Computed values

intermetallic TaMnNiPt in Pmmm | r²SCAN | states at the Fermi level 0.29 per eV per atom
intermetallic YRh3 in R-3m | r²SCAN | states at the Fermi level 0.91 per eV per atom
CaTi2S4 in C2/m | r²SCAN | states at the Fermi level 0.23 per eV per atom
Hf3ZnN in Cmcm | r²SCAN | states at the Fermi level 0.61 per eV per atom